{"formula": "cubic Pb2CrWO6 (lead chromium tungsten oxide)", "sg": "Fm-3m", "case": "uniaxial [110] strain of +1.6%, laterally clamped", "xc": "HSE", "highest spin magnetic moment among all atomic sites [Bohr magnetons]": 2.675}
{"formula": "hexagonal RbLiCrO4 (rubidium lithium chromium oxide)", "sg": "P63", "xc": "HSE", "compression modulus [GPa]": 29}
{"formula": "orthorhombic Zr2V2CN3", "sg": "Cmmm", "case": "fixed Ti2V2CN3 cell", "xc": "DFT-LDA", "density of electronic states g(E) within roughly 0.2 eV on either side of the Fermi level [states/eV per atom]": 0.480}
{"formula": "monoclinic TiTaS2Se2", "sg": "C2/m", "xc": "r2SCAN+D3(BJ)", "average volume per atom [Å³/atom]": 20.7}
{"formula": "Sr3TiFe2O9", "sg": "P4/mmm", "xc": "HSE", "highest spin magnetic moment among all atomic sites [Bohr magnetons]": 3.688}
{"formula": "HgMoIr2", "sg": "P4/mmm", "xc": "PBEsol+DMFT", "highest long-lived on-site d-electron moment in the paramagnetic (PM) phase [Bohr magnetons]": 0.084, "largest unscreened (instantaneous) d-shell local moment [Bohr magnetons]": 1.751, "quasiparticle mass renormalization": 1.040}
{"formula": "Ta3CrW2C3", "sg": "P3m1", "case": "on the lattice of Ta3NbW2C3", "xc": "r²SCAN", "mean nearest-neighbour (NN) spacing [angstrom]": 2.145, "avg. NN distance at the Cr site (3 neighbors) [angstrom]": 2.039}
{"formula": "monoclinic intermetallic Ni3Ag2In", "sg": "C2", "case": "at 10 GPa", "xc": "r²SCAN", "calculated bandgap energy [eV]": 0.00}
{"formula": "In3Al2PSb4", "sg": "C2", "xc": "HSE", "calculated smallest direct gap [eV]": 1.097, "median optical transition energy E_med [eV]": 3.793}
{"formula": "InGaAl5P7", "sg": "R3m", "case": "-1% biaxial strain in the (0001) plane", "xc": "r2SCAN+rVV10", "effective mass of electrons [m0]": 0.33}
{"formula": "cubic Sr2YFeO6 (strontium yttrium iron oxide)", "sg": "Fm-3m", "xc": "r2SCAN+SOC", "highest spin magnetic moment among all atomic sites [Bohr magnetons]": 2.572, "magnitude of the largest atomic orbital magnetic moment [Bohr magnetons]": 0.002}
{"formula": "tetragonal intermetallic Mg3Cu4In", "sg": "I4/mmm", "xc": "r²SCAN", "compression modulus [GPa]": 85}